First-principles data

At the DFT (r2SCAN) level, Y16Sc3Al5O36 (P1) shows a polycrystalline shear wave velocity of 3.701 km s⁻¹ and a Debye temperature derived from elastic moduli of 510.4 K.
According to PET-OMat-S (machine-learned potential), Ag6P2TeS7 (Pm) has a polycrystalline shear wave velocity of 1.673 km s⁻¹ and a Debye temperature derived from elastic moduli of 197.7 K.
According to DFT-PBEsol, Co2AgAl4 (R-3m) has a polycrystalline shear wave velocity of 3.054 km s⁻¹ and a Debye temperature derived from elastic moduli of 424.7 K.
At the PET-OMat-S (machine-learned potential) level, tetragonal Hf3NbAg4Ge8 (I4mm) shows a polycrystalline shear wave velocity of 2.161 km s⁻¹ and a Debye temperature derived from elastic moduli of 275.2 K.
At the MACE-MPA-0 (machine-learned potential) level, monoclinic CaMgSn2P4O16 (C2/m) shows a polycrystalline shear wave velocity of 3.615 km s⁻¹ and a Debye temperature derived from elastic moduli of 509.3 K.
According to hybrid DFT (HSE06), orthorhombic ordered ZrTe0.5Se0.5 (Pmc2_1) has a polycrystalline shear wave velocity of 2.703 km s⁻¹ and a Debye temperature derived from elastic moduli of 317.6 K.
At the PET-OMAD-S (machine-learned potential) level, orthorhombic HfTi2Cu4Si4 (Imm2) shows a polycrystalline shear wave velocity of 3.224 km s⁻¹ and a Debye temperature derived from elastic moduli of 446.9 K.
At the PET-OMat-S (machine-learned potential) level, tetragonal Ti4Rh8NiPd3 (I4/mmm) shows a polycrystalline shear wave velocity of 3.265 km s⁻¹ and a Debye temperature derived from elastic moduli of 446.8 K.
At the DFT (r2SCAN) level, cubic Ti4CoIr3As4 (P-43m) shows a polycrystalline shear wave velocity of 2.837 km s⁻¹ and a Debye temperature derived from elastic moduli of 371.5 K.
According to hybrid DFT (HSE06), rhombohedral CaCu3SiGe3O12 (R-3) has a polycrystalline shear wave velocity of 4.983 km s⁻¹ and a Debye temperature derived from elastic moduli of 788.3 K.
According to GAM, Zn2Al3GaSe8 (R-3m) has a polycrystalline shear wave velocity of 2.439 km s⁻¹ and a Debye temperature derived from elastic moduli of 285.2 K.
According to DFT (r2SCAN), tetragonal ordered Rb0.5K0.5HI2 (I422) has a polycrystalline shear wave velocity of 1.246 km s⁻¹ and a Debye temperature derived from elastic moduli of 124.3 K.
According to DFT-PBEsol, monoclinic ordered Mg0.2Cd0.6Hg0.2Se0.2Te0.8 (Cm) has a polycrystalline shear wave velocity of 1.527 km s⁻¹, a Debye temperature derived from elastic moduli of 159.7 K and a hole conductivity effective mass (directional harmonic mean) of 0.147 m_e.
At the SevenNet-0 (machine-learned potential) level, triclinic ordered AgGaSe0.75S1.25 (P1) shows a polycrystalline shear wave velocity of 1.797 km s⁻¹ and a Debye temperature derived from elastic moduli of 210.2 K.
According to MACE-MPA-0 (machine-learned potential), Mn4AlZn3 (I4/mmm) has a polycrystalline shear wave velocity of 3.058 km s⁻¹ and a Debye temperature derived from elastic moduli of 425.4 K.
According to DFT (r2SCAN), tetragonal Y2Co2In (P4/mbm) (remark: doubtful: it relaxed to a cell whose proportions differ from the given one's by over 8%) has a polycrystalline shear wave velocity of 2.373 km s⁻¹ and a Debye temperature derived from elastic moduli of 287.2 K.
According to PET-OMat-S (machine-learned potential), monoclinic ordered In2Al0.5Ga2.5As4Bi (C2) has a polycrystalline shear wave velocity of 2.229 km s⁻¹ and a Debye temperature derived from elastic moduli of 243.1 K.
According to SevenNet-l3i5 (machine-learned potential), monoclinic ScTi3Co4Ni4 (Cm) has a polycrystalline shear wave velocity of 2.887 km s⁻¹ and a Debye temperature derived from elastic moduli of 414.5 K.
At the SevenNet-0 (machine-learned potential) level, ZrAuCu2Ni2 (Imm2) shows a polycrystalline shear wave velocity of 2.079 km s⁻¹ and a Debye temperature derived from elastic moduli of 290.8 K.
At the MACE-MPA-0 (machine-learned potential) level, Zr5NbB4C (C2/m) shows a polycrystalline shear wave velocity of 3.941 km s⁻¹ and a Debye temperature derived from elastic moduli of 527.4 K.
At the PET-OMAD-S (machine-learned potential) level, triclinic HgAlGaTe2Se2 (P1) shows a polycrystalline shear wave velocity of 1.720 km s⁻¹ and a Debye temperature derived from elastic moduli of 186.5 K.
At the PET-OMat-S (machine-learned potential) level, monoclinic ordered AgAl0.5Ga0.5STe (C2) shows a polycrystalline shear wave velocity of 1.747 km s⁻¹ and a Debye temperature derived from elastic moduli of 196.2 K.
At the Stillinger-Weber (force field) level, monoclinic Cd2Zn2Hg2S3Se3 (Cm) shows a polycrystalline shear wave velocity of 2.143 km s⁻¹ and a Debye temperature derived from elastic moduli of 245.1 K.
According to SevenNet-l3i5 (machine-learned potential), orthorhombic LaThPt4Si4 (Cmmm) has a polycrystalline shear wave velocity of 1.846 km s⁻¹ and a Debye temperature derived from elastic moduli of 235.0 K.